First-principles data

Calculations on one impact of a neutral 14.3 eV Xe atom on bare Pt(111) (incident at 45° from the normal, on a line that passes 1.69 Å from Pt at the top and 0.41 Å from Pt at the top, slab at 0 K) with r2SCAN molecular dynamics (remark: not checked against measurements; one trajectory, not a mean) yield a kinetic energy retained by the reflected xenon of 8.57 eV, a final-to-initial energy ratio of scattered Xe of 59.9 %, a polar emission angle of reflected xenon, measured from the target normal of 51 deg and a scattering angle of reflected Xe relative to the incident direction of 84 deg.